First-principles data

Task: estimate the r²SCAN, with independent particles result for Ba2ZnTeO6 (Fm-3m) (gap: own, wavelength: 747, pitch: 336, height: 374).
Answer: thin-film refractive index (n) at λ = 747 nm 2.16 and film k at 747 nm 0.00